LDA run on tetragonal (P42/nmc) phase of Hf0.5Zr0.5O2 doped with Y on 12.5% of cation sites, with 3.12% of the O sites vacant for charge compensation, ε_xx = ε_yy = -2% referred to the polar phase's (001) plane, this phase's own lowest-energy orientation, one SQS realization, Hf14Zr14Y4O62 (remark: the same calculation in r2SCAN+rVV10 missed its lab check) finished: mean static k value at fixed strain = 29.4, total (electronic + ionic) out-of-plane dielectric constant at fixed strain, with the fourfold axis normal to the film = 24.3, minimum principal static dielectric constant (clamped, constant strain) = 24.3, middle eigenvalue of the static dielectric tensor at fixed strain = 31.5, largest principal static dielectric constant at fixed strain = 32.4
r2SCAN run on ZrO2 (polar orthorhombic Pca2₁) doped with Al on 6.25% of the cation sublattice and charge-balanced by vacancies on 1.56% of O sites, (001) film, in-plane biaxial strain -3%, a single quasi-random Zr30Al2O63 configuration (remark: not checked against measurements) finished: mean static k value at fixed strain = 26.4, clamped out-of-plane dielectric constant of the film (static) = 34.3, ε_∞ (mean) = 4.95, ε_a at fixed strain (static, long axis) = 20.5, ε_22(0), electronic plus ionic, at fixed strain = 24.5, static k value along the polar c axis at fixed strain = 34.3
r2SCAN+rVV10 run on P21/c phase of Hf0.5Zr0.5O2, ε_xx = ε_yy = +3% referred to the polar phase's (101) plane, this phase's own lowest-energy orientation, one SQS realization, Hf16Zr16O64 (remark: not checked against measurements) finished: mean static k value at fixed strain = 18.7, static permittivity normal to the film (at fixed strain, with its long axis at about 45° to the film's normal, its twofold axis in the film's plane and the normal within its obtuse angle) = 20.2, ε_∞ (mean) = 4.85, minimum principal static dielectric constant (clamped, constant strain) = 15.9, middle eigenvalue of the static dielectric tensor at fixed strain = 19.1, largest principal static dielectric constant at fixed strain = 21.2
PBEsol run on ZrO2 (polar orthorhombic Pca2₁) doped with K on 6.25% of the cation sublattice and charge-balanced by vacancies on 4.69% of O sites, 0 GPa, Zr30K2O61 quasirandom supercell, single configuration (remark: a more distorted form of the stress-free polar phase is lower) finished: mean static k value at fixed strain = 25.6, ε_a at fixed strain (static, long axis) = 22.8, ε_22(0), electronic plus ionic, at fixed strain = 26.6, static k value along the polar c axis at fixed strain = 27.3
HSE06 run on La,Ti-codoped t-ZrO2 (P42/nmc) with 6.25% La and 3.12% Ti on the cation sublattice and 1.56% of O sites vacant for charge compensation, 0 GPa, Zr29La2TiO63 quasirandom supercell, single configuration (remark: the same calculation in r2SCAN+rVV10 missed its lab check; the tetragonal cell is distorted, and is tetragonal only on average) finished: mean static k value at fixed strain = 41.5, minimum principal static dielectric constant (clamped, constant strain) = 23.0, middle eigenvalue of the static dielectric tensor at fixed strain = 46.6, largest principal static dielectric constant at fixed strain = 55.0
PBEsol run on monoclinic (P21/c) HfO2 with Y on 6.25% of the cation sites and compensating vacancies on 1.56% of the O sites, clamped to the polar phase's (001) plane at +2% biaxial strain, in its own lowest orientation, one quasi-random Hf30Y2O63 cell (remark: not checked against measurements) finished: mean static k value at fixed strain = 18.0, out-of-plane static dielectric constant at constant strain, long and twofold axes lying in the film plane = 20.4, ε_∞ (mean) = 4.87, minimum principal static dielectric constant (clamped, constant strain) = 15.3, middle eigenvalue of the static dielectric tensor at fixed strain = 18.3, largest principal static dielectric constant at fixed strain = 20.5
HSE06 run on polar orthorhombic (Pca21) ZrO2 with Y on 12.5% of the cation sites and Nb on 12.5% of the cation sites, stress-free, one quasi-random Zr24Y4Nb4O64 cell finished: mean static k value at fixed strain = 28.8, ε_a at fixed strain (static, long axis) = 22.3, ε_22(0), electronic plus ionic, at fixed strain = 30.5, static k value along the polar c axis at fixed strain = 33.6
LDA run on Hf0.5Zr0.5O2 (polar orthorhombic Pca2₁) doped with Sr on 6.25% of the cation sublattice and charge-balanced by vacancies on 3.12% of O sites, (001) film, in-plane biaxial strain -2%, a single quasi-random Hf15Zr15Sr2O62 configuration (remark: not checked against measurements) finished: mean static k value at fixed strain = 22.2, clamped out-of-plane dielectric constant of the film (static) = 25.4, ε_∞ (mean) = 5.22, ε_a at fixed strain (static, long axis) = 19.3, ε_22(0), electronic plus ionic, at fixed strain = 21.9, static k value along the polar c axis at fixed strain = 25.4
PBEsol run on Si:ZrO2, tetragonal P42/nmc, 3.12% cation-site substitution with 1.56% O-site vacancies that are not charge-compensated, 0 GPa, Zr31SiO63 quasirandom supercell, single configuration (remark: the same calculation in r2SCAN+rVV10 missed its lab check) finished: mean static k value at fixed strain = 42.5, minimum principal static dielectric constant (clamped, constant strain) = 22.3, middle eigenvalue of the static dielectric tensor at fixed strain = 50.9, largest principal static dielectric constant at fixed strain = 54.2
r2SCAN run on monoclinic (P21/c) ZrO2 with La on 12.5% of cation sites and F on 6.25% of anion sites, 0 GPa, Zr28La4O60F4 quasirandom supercell, single configuration finished: mean static k value at fixed strain = 21.2, minimum principal static dielectric constant (clamped, constant strain) = 19.0, middle eigenvalue of the static dielectric tensor at fixed strain = 21.0, largest principal static dielectric constant at fixed strain = 23.6
LDA run on HfO2 (polar orthorhombic Pca2₁) doped with La on 6.25% of the cation sublattice and charge-balanced by vacancies on 1.56% of O sites, 0 GPa, Hf30La2O63 quasirandom supercell, single configuration finished: mean static k value at fixed strain = 22.0, ε_a at fixed strain (static, long axis) = 19.8, ε_22(0), electronic plus ionic, at fixed strain = 23.6, static k value along the polar c axis at fixed strain = 22.6
PBEsol run on Al-doped rutile TiO2 with 2 Al replacing Ti and 1 O vacancy per 8 formula units, single-domain (110) thin film coherent with MoO2, at 0 K and constant strain, energetically preferred among sampled configurations, P1 structure, axes a ≤ b of the rutile parent cell (remark: the same calculation in r2SCAN+rVV10 missed its lab check; the cell is polar, so this may be a frozen ferroelectric's response; undoped rutile TiO2 comes out much too soft) finished: average static permittivity ⟨ε_s⟩ = 51.2, static ε_r perpendicular to the film surface = 64.6, static dielectric constant along a = 44.2, ε_b(0) = 48.6, zero-frequency relative permittivity for E ∥ c = 60.9